Within r2SCAN meta-GGA, Dy3CuGeSe7 (P63, hexagonal) (remark: without LO-TO splitting) is found to have a highest optical phonon frequency at Γ of 299 cm^-1.